DFT results

Q: What does HSE06 hybrid DFT give for a defect pair of an As-for-Si substitution and a Sc-for-Si substitution (As_Si–Sc_Si) in 4H-silicon carbide (4H polytype, charge +1, spin 1/2, on the hexagonal site of Si and the quasi-cubic site of Si, about Cs symmetry, nucleus: Sc with 5 C at 2.09 to 2.89 Å, part of the defect, 2.16 Å from the atom with the most spin) (remark: transition-metal guests' couplings missed their lab check)?
A: The A(⁴⁵Sc) principal value of smallest magnitude is 32.0 MHz, the intermediate-magnitude principal value of the ⁴⁵Sc hyperfine tensor is 35.8 MHz, the scandium-45 principal hyperfine parameter of greatest magnitude is 130 MHz and the core-polarisation contribution to A_iso(⁴⁵Sc) is -14.7 MHz.